Q: What does HSE06 on r²SCAN geometries give for a Ga atom (neighbours O at 1.81, 1.83 and 1.87 Å; nearest metal Zn at 2.77 Å; 1.87 Å from the defect) with the most spin in its sphere at an O vacancy (charge +1; the missing O was bonded to 1 In, 1 Ga and 2 Zn; nearest metals Ga at 1.9 Å, Zn at 1.9 Å, In at 2.1 Å, Zn at 2.4 Å and In at 3.3 Å) in a-In–Ga–Zn–O with cation ratio In:Ga:Zn = 1:1:2 (remark: a learned potential made the glass; it may ionize in a larger cell; this form is never the stable one in HSE06)?
A: The Ns↑ − Ns↓ in the atom's PAW sphere is 0.054 electrons, the p contribution to the atom's net spin in its projector augmented-wave (PAW) sphere is 0.079 electrons and the nd↑ − nd↓ in the atom's PAW sphere is 0.015 electrons.

Task: estimate the r²SCAN result for an O atom (neighbours Ga at 1.86 Å (which has 5 O), Ga at 1.89 Å (6 O), In at 2.12 Å (5 O); 3.18 Å from the defect) at an O vacancy (charge +1; the missing O was bonded to 1 In and 2 Ga; nearest metals Ga at 2.0 Å, In at 2.1 Å, Ga at 2.6 Å, Ga at 2.9 Å and In at 3.6 Å) in amorphous In-Ga mixed oxide with a molar In-to-Ga ratio of 2:1 (remark: a learned potential made the glass; the structure isn't a minimum in HSE06; it may ionize in a larger cell; this form is never the stable one in HSE06).
Answer: Ns↑ − Ns↓ in the atom's PAW sphere 0.007 electrons and p contribution to the atom's net spin in its projector augmented-wave (PAW) sphere 0.041 electrons

Q: What does HSE06 on r²SCAN geometries give for an O atom (neighbours Ga at 1.84 Å (which has 4 O), Zn at 1.96 Å (4 O), Zn at 2.05 Å (4 O); 5.2 Å from the defect) at an O vacancy (charge +1; the missing O was bonded to 3 Ga; nearest metals Ga at 1.5 Å, Ga at 2.2 Å, Ga at 2.6 Å, Zn at 3.3 Å and Ga at 3.3 Å) in amorphous Ga-Zn oxide (Ga:Zn = 2:1) (remark: a learned potential made the glass; this form is never the stable one in HSE06)?
A: The Ns↑ − Ns↓ in the atom's PAW sphere is 0.008 electrons and the p contribution to the atom's net spin in its projector augmented-wave (PAW) sphere is 0.052 electrons.

Task: estimate the r²SCAN result for a Zn atom (neighbours O at 1.98, 2.02, 2.03 and 2.26 Å; H at 1.71 Å; nearest metal Zn at 3.05 Å; 1.71 Å from the defect) at an O vacancy holding two H (charge +1; as two H on metals; the missing O was bonded to 1 In and 3 Zn; nearest metals Zn at 1.7 Å, In at 1.9 Å, Zn at 2.2 Å, Zn at 2.7 Å and In at 3.2 Å) in amorphous In-Zn mixed oxide with a molar In-to-Zn ratio of 1:2 (remark: a learned potential made the glass; this form is never the stable one in HSE06).
Answer: Ns↑ − Ns↓ in the atom's PAW sphere -0.002 electrons, p contribution to the atom's net spin in its projector augmented-wave (PAW) sphere 0.004 electrons and nd↑ − nd↓ in the atom's PAW sphere 0.040 electrons